We ran DFT-PBEsol on HfZr2TiSO7 in C2 (remark: doubtful: the cell and its end members may not have kept one structure) and found that its mixing energy relative to HfZr2TiO8 and HfZr2TiS8 in the C222 structure is 140.3 meV atom⁻¹.